Task: estimate the vdW-DF-cx result for Ag₄Sn [R-3m].
Answer: net magnetization 0.00 μ_B/atom

Task: estimate the HSE06 hybrid DFT result for ZnTiN2 [Pna21].
Answer: calculated Eg (direct) 3.98 eV

Q: What does r2SCAN meta-GGA give for a (130) slab of FeN₂Pr [Cmcm]?
A: The γ_surf is 1.22 J m-2.

Q: What does r2SCAN meta-GGA give for a (112) slab of B₂CoFe₅ [I-4m2]?
A: The work function is 4.96 eV.